DFT results

InAlN2 (Pm), silicon at the nitrogen position (Si(N)) (site 3 of 8), 1 out of 16 by MS2 → total spin moment per cell 1 μB, largest on-site spin moment 0.196 μB
C1b MnRhSb, (110) face, 6.4 Å thick film by vdW-DF2 → work function Φ 4.74 eV
Hf3NbAl8 (R3m), neutral niobium on the aluminum site (Nb(Al)) (site 2 of 4), supercell size: 48 atoms, reference: pure elements by r²SCAN → formation energy E_f 0.59 eV
akimotoite (MgSiO3) (R-3), gold at the silicon position (Au(Si)), 12.5% Au substitution by DD-r2SCANH → calculated electronic gap between occupied and empty levels 4.146 eV, total spin moment per cell 1 μB, largest on-site spin moment 0.413 μB
Co2Ge3, (010)-oriented film, ~10 Å thick, outermost Ge replaced by Si by GGA-PBEsol → average nearest-neighbor distance ⟨dNN⟩ 2.241 angstrom, distance between the outermost atomic planes 7.509 angstrom, first-neighbor distance from a substitutional site to the film's host atoms 2.199 angstrom
NiAl3 (Pmmm), copper at the nickel position (Cu(Ni)), 1 out of 8 by GGA-PBEsol → density of states within about 0.4 eV of the Fermi energy 0.398 states/eV per atom
Ba2PdSn6 (P-3m1), (10-10) surface, 17.8 Å film by HSE12s → calculated band gap 0.00 eV
Th3P4-type Pa3As4, neutral interstitial arsenic (As(i)), supercell size: 28 atoms by r²SCAN → density of states within about 0.4 eV of the Fermi energy 1.410 states/eV per atom
BeZn3Se4 (P-43m), Ga substituting for Zn, 1 in 12 by HSE06 → calculated largest energy gap near the Fermi level 1.865 eV, calculated electronic gap between occupied and empty levels 0.197 eV, total spin moment per cell 1 μB, largest on-site spin moment 0.266 μB
Cr4Ga (I4/m), (101) face, 7.9 Å thick film by r²SCAN → γ_surf 3.01 J/m²
N2SI2 (P21/c), sheet, 2 layers by r2SCAN+rVV10 → calculated band gap 1.88 eV
ZnSiO3 (Pnc2), (010) surface, 7.2 Å film by HISS → calculated band gap 5.63 eV